compound; space group; system; functional; remark; result
Hf2Au3Cu; No. 99; -; r2SCAN; -; average DOS within approximately ±0.2 eV of the Fermi level 0.473 states/eV per atom
rock-salt TiC; Fm-3m; -; optPBE-vdW; -; average DOS within approximately ±0.4 eV of the Fermi level 0.161 states/eV per atom
Cu2HgSnTe4; No. 121; Li_Cu, 10% Li; r2SCAN+SOC; -; calculated gap between the highest occupied and lowest unoccupied levels 0.000 eV
Mg5In4Al; P4/mmm; (101) surface, 9.4 Å film; PBEsol; -; surface formation energy 0.77 J m-2
TiTaO4(001) surface; No. 13; 10.0 Å film; HSE06; -; E_vac − E_VBM 5.12 eV
Pt2CuGa(100) surface; No. 139; 9.9 Å film; LDA; doubtful: it includes the strain energy of another functional's geometry; surface formation energy 2.24 J m-2
Sn2GeSi2; No. 1; neutral Va_Ge (next to 1 Si and 3 Sn), 30-atom cell; r2SCAN; -; "mean outward displacement of first-shell atoms from the defect site -0.346 Å; largest displacement of a host atom 0.523 Å"
Pt5Pd2Zn; No. 12; neutral Va_Pt (next to 4 Pd, 6 Pt and 2 Zn), 32-atom cell; r2SCAN; -; "mean outward displacement of first-shell atoms from the defect site -0.047 Å; largest displacement of a host atom 0.097 Å"